Computed values

Al on Y's site next to N on O's site in cubic Y2O3 (Ia-3) (charge +3, C1 symmetry, local vibrational mode: the 5th highest of 6) was studied in r2SCAN, where its angle between ⟨110⟩ and the displacement of the defect N atom equals 14 °.